Relaxed structures from a DFT study of the Ta-terminated rock-salt TaN(111) / bcc Mo(110) junction

They can include metastable forms and reference structures, such as a clean host or a free molecule. Learned potentials proposed many of the starting structures, and made any amorphous part.

The stack (Mo30N20Ta20), relaxed in r2SCAN under constraints:
70
Lattice="5.421 0 0 -2.7105 7.745 0 0 0 34" pbc="T T F"
N 1.861 0 6.5
N 4.571 1.549 6.5
N 1.861 3.098 6.5
N -0.85 4.647 6.5
N 1.861 6.196 6.5
Ta 3.661 0 7.766
Ta 0.95 1.549 7.766
Ta 3.661 3.098 7.766
Ta 0.95 4.647 7.766
Ta -1.76 6.196 7.766
N 0.04 0 9.033
N 2.751 1.549 9.033
N 0.04 3.098 9.033
N 2.751 4.647 9.033
N 0.04 6.196 9.033
Ta 1.841 0 10.299
Ta 4.551 1.549 10.299
Ta 1.841 3.098 10.299
Ta -0.87 4.647 10.299
Ta 1.841 6.196 10.299
N 3.641 0 11.565
N 0.93 1.549 11.565
N 3.641 3.098 11.565
N 0.93 4.647 11.565
N -1.78 6.196 11.565
Ta 0.02 0 12.831
Ta 2.731 1.549 12.831
Ta 0.02 3.098 12.831
Ta 2.731 4.647 12.831
Ta 0.02 6.196 12.831
N 4.492 1.681 14.068
N 1.811 3.069 14.075
N -0.919 4.636 14.05
N 1.857 6.139 14.106
N -0.85 7.708 14.073
Ta 3.748 0.023 15.216
Ta 0.855 1.436 15.273
Ta 0.908 4.617 15.313
Ta 3.527 3.215 15.416
Ta -1.709 6.178 15.428
Mo 3.94 2.082 17.728
Mo 1.208 2.269 17.745
Mo -0.645 4.767 17.746
Mo 2.127 4.752 17.731
Mo 0.195 7.297 17.694
Mo -2.503 7.375 17.7
Mo 2.068 0.879 19.967
Mo 4.785 0.881 19.952
Mo 0.274 3.468 19.966
Mo 2.995 3.48 19.976
Mo -1.543 6.045 19.965
Mo 1.173 6.051 19.975
Mo 1.174 2.178 22.188
Mo 3.886 2.175 22.194
Mo -0.633 4.759 22.196
Mo 2.077 4.761 22.194
Mo -2.442 7.342 22.195
Mo 0.268 7.339 22.186
Mo 2.077 0.887 24.429
Mo 4.788 0.887 24.429
Mo 0.27 3.468 24.429
Mo 2.981 3.468 24.429
Mo -1.537 6.05 24.429
Mo 1.174 6.05 24.429
Mo 1.174 2.178 26.661
Mo 3.884 2.178 26.661
Mo -0.633 4.759 26.661
Mo 2.077 4.759 26.661
Mo -2.44 7.341 26.661
Mo 0.27 7.341 26.661
